Computed values

| Compound | System | Theory | Remark | Stretching force constant between N and As (the nearest As) [eV/Å²] | Stretching force constant between N and Ga (the nearest Ga) [eV/Å²] | Stretching force constant between N and Ga (the 2nd nearest Ga) [eV/Å²] |
|---|---|---|---|---|---|---|
| zinc-blende GaAs | nitrogen interstitial, net charge -1 e | HSE | from a small supercell, whose images affect the defect strongly; rough, as an atom is too loosely held to be harmonic | 19.1 | 14.7 | 13.5 |